Computed values

FexSn1−xPt3 (x = 0.75) in Pm-3m, #221, disordered solid solution; r2SCAN; mixing energy: 12.2 meV/atom; interaction parameter: 0.259 eV per shared site; density: 18.08 g/cm³; volume above Vegard's law: 0.2 %
Hf0.733Ti0.267N in Fm-3m, random alloy; r2SCAN; mixing energy: 13.7 meV/atom; interaction parameter: 0.140 eV per shared site; density: 11.78 g/cm³; volume above Vegard's law: 1.1 %
Cr0.75V2.25Ge in Pm-3n, random alloy; r2SCAN; mixing energy: -24.0 meV/atom; interaction parameter: -0.170 eV per shared site; net spin moment: 0.00 μB/atom; density: 7.26 g/cm³; volume above Vegard's law: -1.7 %
SnxCr1−xSe2 (x = 0.952) in P-3m1, #164, disordered solid solution; r²SCAN+rVV10; mixing energy: 6.7 meV/atom; interaction parameter: 0.441 eV per shared site; net spin moment: 0.04 μB/atom; density: 5.85 g/cm³; volume above Vegard's law: -0.6 %
YxCa1−xTiO3 (x = 0.875) in Pnma, #62, disordered solid solution; r²SCAN+U; mixing energy: 1.3 meV/atom; interaction parameter: 0.058 eV per shared site; net spin moment: 0.18 μB/atom; density: 5.12 g/cm³; volume above Vegard's law: 0.1 %
NbxTb1−xB2 (x = 0.75) in P6/mmm, #191, disordered solid solution; r2SCAN; mixing energy: -16.2 meV/atom; interaction parameter: -0.260 eV per shared site; density: 7.37 g/cm³; volume above Vegard's law: -1.0 %
SrRh1.5Ir0.5 in Fd-3m, random alloy; r2SCAN; mixing energy: -2.1 meV/atom; interaction parameter: -0.017 eV per shared site; net spin moment: 0.19 μB/atom; density: 9.85 g/cm³; volume above Vegard's law: 0.0 %
Pt0.857Nb0.143Se2 in P-3m1, random alloy; r²SCAN+rVV10; mixing energy: 32.7 meV/atom; interaction parameter: 0.800 eV per shared site; density: 8.54 g/cm³; volume above Vegard's law: 2.8 %
(ScxIn1−x)2Ge2O7 (x = 0.65) in C2/m, #12, disordered solid solution; r2SCAN (remark: The cell didn't keep the structure that is given, since the atoms of one kind of site moved 0.09 Å together, so its values are those of a distorted form); mixing energy: 0.4 meV/atom; interaction parameter: 0.011 eV per shared site; density: 4.74 g/cm³; volume above Vegard's law: -0.1 %